We ran PET-OMat-S (machine-learned potential) on IrRhCo2 [#119] and found that its C44 is 166.0 GPa, its polycrystalline Poisson's ratio ν (Hill average) is 0.150, its longitudinal acoustic velocity (polycrystalline average) is 4.746 km/s, its shear sound speed (polycrystalline) is 3.047 km/s and its θD from elastic constants is 429.3 K.
When iron-site cobalt in FePt2Ni [#123] (1 out of 8) is calculated with PBEsol, the substitutional energy is 0.53 eV.
When the (110) face of CoPt3Cu2 [#25] (4.3 Å thick film) is calculated with r²SCAN, the surface energy is 1.66 J/m2.
We ran BEEF-vdW on Ca2ScPd3 [#123] (remark: doubtful: it includes the strain energy of another functional's geometry) and found that its formation energy from the elements is -0.76 eV/atom.
When the (010) surface of Ca2PbSnO6 [P21/c] (11.6 Å film) is calculated with PBEsol, the surface energy is 1.16 J/m2.
When a neutral arsenic antisite on the indium site (site 1 of 3) in In6N5As [#157] (supercell size: 36 atoms, reference: pure elements) is calculated with r²SCAN (remark: doubtful), the formation enthalpy is 2.67 eV.
When Al6PAs5 [#8] is calculated with LDA, the computed min. direct gap is 1.583 eV.
When the (101) face of Mg5Ag4Zn [#123] (9.8 Å thick film) is calculated with r²SCAN, the average DOS within approximately ±0.2 eV of the Fermi level is 0.381 states/eV per atom.
We ran N12 on kononovite (NaMgSO4F) and found that its median optical transition energy E_med is 13.23 eV.
We ran PBEsol on gallium-site calcium in L12 Fe3Ga [#221] (1 out of 8) and found that its lattice parameter along the a axis is 3.632 Å, its average distance from the dopant site to its 12 nearest neighbors is 2.667 Å and its volume change per atom is 2.824 %.
We ran PBEsol on the (110) face of half-Heusler TaIrGe (8.4 Å thick film) and found that its vacuum work function is 4.53 eV.
We ran r²SCAN on copper-site palladium in RbCuTe3 [#15] (1 out of 6) and found that its lattice parameter along the a axis is 7.741 Å, its b-axis lattice constant is 10.91 Å, its c-axis length is 7.991 Å, its average distance from the dopant site to its 5 nearest neighbors is 2.707 Å and its volume change per atom is 0.607 %.